formula	case	functional	remark	ionization rate constant Kiz for Maxwellian electrons at Te = 2 eV [m³/s]	ionization rate constant Kiz for Maxwellian electrons at Te = 3 eV [m³/s]	ionization rate constant Kiz for Maxwellian electrons at Te = 5 eV [m³/s]	ionization rate constant Kiz for Maxwellian electrons at Te = 10 eV [m³/s]
gaseous InClI2	name: chlorodiiodoindium	binary-encounter-Bethe (BEB) theory on Hartree-Fock orbitals with an ωB97M-V threshold	not checked against measurements	6e-16	4.8e-15	2.9e-14	1.4e-13
gaseous SnClBr3	name: tribromochlorotin	binary-encounter-Bethe (BEB) theory on Hartree-Fock orbitals with an ωB97M-V threshold	not checked against measurements	3.2e-16	3.2e-15	2.4e-14	1.3e-13
gaseous RuH4	name: ruthenium tetrahydride	binary-encounter-Bethe (BEB) theory on Hartree-Fock orbitals with an ωB97M-V threshold	not checked against measurements; Hartree-Fock's electronic state may differ from DFT's	4.3e-16	2.9e-15	1.6e-14	7.1e-14
gaseous RhCl	name: rhodium monochloride	binary-encounter-Bethe (BEB) theory on Hartree-Fock orbitals with an ωB97M-V threshold	not checked against measurements; Hartree-Fock's electronic state may differ from DFT's	4e-16	2.9e-15	1.6e-14	7.5e-14
gaseous BiO	name: bismuth monoxide	binary-encounter-Bethe (BEB) theory on Hartree-Fock orbitals with an ωB97M-V threshold	not checked against measurements	4.9e-16	2.8e-15	1.3e-14	5.2e-14
gaseous CuCl(PMe3)	name: chloro(trimethylphosphine)copper	binary-encounter-Bethe (BEB) theory on Hartree-Fock orbitals with an ωB97M-V threshold	not checked against measurements; its ionization threshold is unsure; Hartree-Fock's electronic state may differ from DFT's	6e-16	4e-15	2.3e-14	1.2e-13
gaseous Ir(PMe3)	name: (trimethylphosphine)iridium	binary-encounter-Bethe (BEB) theory on Hartree-Fock orbitals with an ωB97M-V threshold	not checked against measurements; Hartree-Fock's electronic state may differ from DFT's	1.5e-15	7.8e-15	3.7e-14	1.6e-13
gaseous SnCl2(NEt2)	name: dichloro(diethylamido)tin	binary-encounter-Bethe (BEB) theory on Hartree-Fock orbitals with an ωB97M-V threshold	not checked against measurements	6.5e-16	4.9e-15	3.1e-14	1.6e-13
gaseous SnBr	name: tin monobromide	binary-encounter-Bethe (BEB) theory on Hartree-Fock orbitals with an ωB97M-V threshold	not checked against measurements	9.7e-16	5.1e-15	2.4e-14	9e-14
gaseous SiF3(O2CH)	name: trifluoro(formato)silane	binary-encounter-Bethe (BEB) theory on Hartree-Fock orbitals with an ωB97M-V threshold	not checked against measurements	3e-17	3.9e-16	4.1e-15	3.4e-14
gaseous AlH2(NH2)	name: amidodihydridoaluminium	binary-encounter-Bethe (BEB) theory on Hartree-Fock orbitals with an ωB97M-V threshold	not checked against measurements	1.8e-16	1.5e-15	9.9e-15	4.9e-14
gaseous Ru(CO)4(thf)	name: tetracarbonyl(tetrahydrofuran)ruthenium	binary-encounter-Bethe (BEB) theory on Hartree-Fock orbitals with an ωB97M-V threshold	not checked against measurements; Hartree-Fock's electronic state may differ from DFT's	8.2e-16	5e-15	2.9e-14	1.5e-13
gaseous InCl(NMe2)	name: chloro(dimethylamido)indium	binary-encounter-Bethe (BEB) theory on Hartree-Fock orbitals with an ωB97M-V threshold	not checked against measurements	6.4e-16	4.3e-15	2.4e-14	1.1e-13
gaseous GeMe3(SiH3)	name: trimethyl(silyl)germane	binary-encounter-Bethe (BEB) theory on Hartree-Fock orbitals with an ωB97M-V threshold	not checked against measurements	4.2e-16	3.5e-15	2.3e-14	1.2e-13
gaseous PtBr	name: platinum monobromide	binary-encounter-Bethe (BEB) theory on Hartree-Fock orbitals with an ωB97M-V threshold	not checked against measurements; its ionization threshold is unsure; Hartree-Fock's electronic state may differ from DFT's	5.3e-16	3.7e-15	2.1e-14	9.1e-14
gaseous MoO2(acac)	name: (acetylacetonato)dioxomolybdenum	binary-encounter-Bethe (BEB) theory on Hartree-Fock orbitals with an ωB97M-V threshold	not checked against measurements; Hartree-Fock's electronic state may differ from DFT's	3.3e-16	2.6e-15	1.8e-14	1.1e-13